Computed values

PBE0-D3(BJ)/SMD//B3LYP-D4 with no outer waters and a literature proton hydration energy predicts that the aqueous half-reaction [Cu(C5H8NO2)(H2O)4]⁺ + e⁻ ⇌ [Cu(C5H8NO2)(H2O)] + 3 H2O (ligand, in any protonation state: L-prolinate) (remark: the same calculation in ωB97M-V/SMD missed its lab check; the method's mean absolute error on like measurements is 0.38 V) has a standard reduction potential vs SHE of 0.08 V.